Task: estimate the r²SCAN result for a Ga atom (bonded to 5 O at 1.87 to 2.01 Å) in amorphous phase of In-Ga-Zn-O with 1:4:1 cation stoichiometry (defect-free, quenched sample 5) (remark: such values missed their lab check; a learned potential made the glass).
Answer: quadrupole coupling C_Q of ⁷¹Ga -13.7 MHz and field-gradient asymmetry η 0.84

Task: estimate the LAK on r2SCAN geometries result for a Ga atom (bonded to 4 O; 3.34 Å from the defect) at an O vacancy (charge 0; the missing O was bonded to 2 Ga and 1 Zn; nearest metals Zn at 1.5 Å, Ga at 1.6 Å, Ga at 2.5 Å, Zn at 3.0 Å and Ga at 3.3 Å) in a-Ga-Zn-O (cation ratio Ga:Zn = 1:1) (remark: such values missed their lab check; a learned potential made the glass).
Answer: quadrupole coupling C_Q of ⁷¹Ga -10.7 MHz

Q: What does LAK on r2SCAN geometries give for a Ga atom (bonded to 4 O; 2.97 Å from the defect) at interstitial H (charge -1; as H on metal; nearest metals Ga at 1.6 Å, Zn at 1.9 Å, Ga at 3.0 Å, Ga at 3.2 Å and Ga at 3.2 Å) in a-Ga-Zn-O (cation ratio Ga:Zn = 5:1) (remark: such values missed their lab check; a learned potential made the glass; usually not the lowest form at this charge)?
A: The quadrupole coupling C_Q of ⁷¹Ga is -11.6 MHz.

Task: estimate the r²SCAN result for a Ga atom (bonded to 5 O; 3.47 Å from the defect) at an O vacancy holding one H (charge -1; as H on metal; the missing O was bonded to 1 In and 2 Ga; nearest metals Ga at 1.3 Å, Ga at 2.0 Å, In at 2.2 Å, Ga at 3.5 Å and Ga at 3.6 Å) in a-In-Ga-O (cation ratio In:Ga = 1:5) (remark: such values missed their lab check; a learned potential made the glass; metals trap two of the electrons, and in HSE06 such forms are almost never as stable as charge +1).
Answer: quadrupole coupling C_Q of ⁷¹Ga 10.9 MHz and field-gradient asymmetry η 0.79

Task: estimate the HSE06 on r2SCAN geometries result for a Ga atom (bonded to 5 O at 1.88 to 2.02 Å) (the lower in coupling of 2 such) in a-In-Ga-O (cation ratio In:Ga = 1:2) (defect-free, quenched sample 5) (remark: such values missed their lab check; a learned potential made the glass).
Answer: quadrupole coupling C_Q of ⁷¹Ga -11.0 MHz

Task: estimate the r²SCAN result for a Ga atom (bonded to 4 O at 1.81 to 1.86 Å) in amorphous Ga2O3 (a-Ga2O3) (defect-free, quenched sample 7) (remark: such values missed their lab check; a learned potential made the glass).
Answer: quadrupole coupling C_Q of ⁷¹Ga 16.8 MHz and field-gradient asymmetry η 0.65

Task: estimate the r²SCAN result for a Ga atom (bonded to 5 O; 3.62 Å from the defect) (the higher in coupling of 2 such) at an O vacancy (charge 0; the missing O was bonded to 1 In and 2 Ga; nearest metals In at 1.3 Å, Ga at 1.8 Å, Ga at 2.4 Å, In at 3.3 Å and Zn at 3.5 Å) in amorphous phase of In-Ga-Zn-O with 2:3:1 cation stoichiometry (remark: such values missed their lab check; a learned potential made the glass; the sign means little, as η is near 1).
Answer: quadrupole coupling C_Q of ⁷¹Ga -10.5 MHz and field-gradient asymmetry η 0.90

Task: estimate the r²SCAN result for a Ga atom (bonded to 5 O at 1.87 to 2.03 Å) in amorphous Ga-Zn oxide (Ga:Zn = 2:1) (defect-free, quenched sample 7) (remark: such values missed their lab check; a learned potential made the glass).
Answer: quadrupole coupling C_Q of ⁷¹Ga 28.0 MHz and field-gradient asymmetry η 0.73

Q: What does LAK on r2SCAN geometries give for a Ga atom (bonded to 5 O; 3.92 Å from the defect) at an O vacancy holding one H (charge -1; as H on metal; the missing O was bonded to 1 In and 2 Ga; nearest metals In at 1.7 Å, Ga at 1.9 Å, Ga at 2.4 Å, In at 3.2 Å and Ga at 3.4 Å) in a-In-Ga-O (cation ratio In:Ga = 2:1) (remark: such values missed their lab check; a learned potential made the glass; it may ionize in a larger cell; metals trap two of the electrons, and in HSE06 such forms are almost never as stable as charge +1)?
A: The quadrupole coupling C_Q of ⁷¹Ga is 12.5 MHz.